## Nb6AlIn [Pm-3], neutral Nb-on-In antisite, 32-atom cell
r2SCAN results
average outward displacement of the defect's nearest neighbors: -0.036 Å
largest displacement of a host atom: 0.043 Å